trigonal ordered Sn$_{0.125}$Ge$_{0.25}$Si$_{0.625}$ (P3m1) | r²SCAN | near-Fermi-level density of states (DOS, window half-width ≈ 0.2 eV): 0.103 states/eV per atom
tetragonal Au$_2$AgIn (I4/mmm) | optB88-vdW | near-Fermi-level density of states (DOS, window half-width ≈ 0.2 eV): 0.326 states/eV per atom | mean magnitude of the group velocity on the Fermi surface: 11.90 10⁵ m/s
HfZrSnN (P-6m2) | BLYP | near-Fermi-level density of states (DOS, window half-width ≈ 0.2 eV): 0.418 states/eV per atom
cubic MgCu$_4$Al (F$\bar{4}$3m), same cell size and shape as MgCu$_4$In | r²SCAN | near-Fermi-level density of states (DOS, window half-width ≈ 0.2 eV): 0.461 states/eV per atom
cubic MgNbCuNi (F$\bar{4}$3m) | WC | near-Fermi-level density of states (DOS, window half-width ≈ 0.2 eV): 0.469 states/eV per atom | mean magnitude of the group velocity on the Fermi surface: 2.754 10⁵ m/s
Lu2CS (P63/mmc) | vdW-DF-cx | near-Fermi-level density of states (DOS, window half-width ≈ 0.2 eV): 0.076 states/eV per atom
rhombohedral LaNi$_2$Si (R$\bar{3}$m) | vdW-DF2 (remark: doubtful: the average over energy may be far from the value at the Fermi level itself, and can even change the other way) | near-Fermi-level density of states (DOS, window half-width ≈ 0.2 eV): 0.691 states/eV per atom
cubic PtAg$_3$ (Pm$\bar{3}$m), +2% (111) biaxial strain, out-of-plane dimension fixed | r2SCAN+SOC | near-Fermi-level density of states (DOS, window half-width ≈ 0.2 eV): 0.303 states/eV per atom | mean magnitude of the group velocity on the Fermi surface: 8.940 10⁵ m/s | E$_{strain}$: 11.88 meV/atom | avg. in-plane stress (+ = tension): 5.381 GPa
NbVRu2 (P4/mmm) | HSE12s | near-Fermi-level density of states (DOS, window half-width ≈ 0.2 eV): 0.361 states/eV per atom | mean magnitude of the group velocity on the Fermi surface: 4.276 10⁵ m/s | elastic stiffness constant C$_{11}$: 414.8 GPa | elastic stiffness constant C$_{12}$: 290.7 GPa | elastic stiffness constant C$_{13}$: 214.4 GPa | elastic stiffness constant C$_{33}$: 435.2 GPa
cubic Pt$_3$Si (Pm$\bar{3}$m) | PBEsol+SOC | near-Fermi-level density of states (DOS, window half-width ≈ 0.2 eV): 0.393 states/eV per atom | mean magnitude of the group velocity on the Fermi surface: 2.510 10⁵ m/s
tetragonal SrAu$_2$Si$_2$ (I4/mmm) | rSCAN | near-Fermi-level density of states (DOS, window half-width ≈ 0.2 eV): 0.291 states/eV per atom
tetragonal PdCuIn$_4$ (P4/mmm) | LDA (remark: doubtful) | near-Fermi-level density of states (DOS, window half-width ≈ 0.2 eV): 0.339 states/eV per atom